First-principles data

* orthorhombic Ag₄Zr (#71): HISS calculated bandgap 0.0 eV
* YS, (001) film, about 11 Å thick: HSE12s calculated bandgap 0.0 eV
* orthorhombic GaIrY(001) slab (#62), 3.8 Å film: HSE03 calculated bandgap 0.0 eV
* monoclinic GaAu₂Mg₃Ca₂ (#8): PBEsol calculated bandgap 0.0 eV
* MgSnZn2O4 (Cm), (010) surface, 5.0 Å film: LDA calculated bandgap 2.0 eV
* hexagonal PdBaO₃(10-10) slab (#186), 9.8 Å film: HISS calculated bandgap 4.1 eV
* Al₂Pt, thin film exposing the (311) face, about 7 Å thick: HISS calculated bandgap 0.0 eV
* La2Au4Ag3 (Fmmm), (001) surface, 21.7 Å film: PBEsol calculated bandgap 0.0 eV
* orthorhombic Hg₃Cd₂S₃Se₂(010) slab (#44), 4.2 Å film: HSE06 calculated bandgap 2.2 eV
* L21 SnRu₂Ti: HSE06 calculated bandgap 0.7 eV
* PtAu4Ag4 (I4/mmm), (001) surface, 4.1 Å film: HSE06 calculated bandgap 0.0 eV
* monoclinic Nb₂TaHf₃C₆(010) slab (#12), 9.6 Å film: rev-vdW-DF2 calculated bandgap 0.0 eV
* orthorhombic PtGeTe (#29): HISS calculated bandgap 0.5 eV
* tetragonal Sr₂As(100) slab (#139), 4.8 Å film: HSEsol (remark: doubtful: so small a gap may close between the k-points) calculated bandgap 0.1 eV
* tetragonal Ga₂MoTi₂ (#127): HSE06 calculated bandgap 0.0 eV
* rhombohedral AuBa₂P(11-20) slab (#160), 6.8 Å film: PBEsol calculated bandgap 0.7 eV
* monoclinic Zr₂HfS₃Se₃ (#8): r2SCAN calculated bandgap 0.9 eV
* orthorhombic NbW₂Ge₂Si₄ (#42): rSCAN calculated bandgap 0.0 eV
* RhTa₄, thin film exposing the (110) face, about 10 Å thick ({310} on the underlying cubic axes), with Nb for the outermost Ta: HSE06 calculated bandgap 0.0 eV
* rhombohedral AlZr₂C(11-20) slab (#166), 8.2 Å film: HSE06 calculated bandgap 0.0 eV
* orthorhombic AlAg₃CuTi (#38): OFR2 calculated bandgap 0.0 eV
* rhombohedral Ga₄NiRu₂La(10-10) slab (#166), 6.0 Å film: PBEsol calculated bandgap 0.0 eV
* monoclinic BaHBr₂ (#10): evGW@r2SCAN calculated bandgap 7.7 eV
* double perovskite NbScSr₂O₆(010) slab (#14), 8.5 Å film: HSE03 calculated bandgap 4.2 eV